crystal; symmetry; functional; remark; formation energy [eV per atom]
CaZr2Co2; I4/mmm; r²SCAN; -; 0.03
La6AsP3Se2; C2; SevenNet-0 (machine-learned potential); -; -1.79
AuYTe2; R3m; r²SCAN+rVV10; -; -0.83
ScPd5Si; P4/mmm; PET-MAD-S 1.6 (machine-learned potential); -; -0.80
Ag3Ga3S3Te2Se; P31m; r²SCAN; doubtful: it includes the strain energy of another functional's geometry; -0.15
Nb4CN3; P2/m; BLYP; -; -1.10
Na2Ge2O5; C2/m; RPA@r²SCAN; -; -1.82
SrMnCoP2; I-4m2; r²SCAN; -; -0.82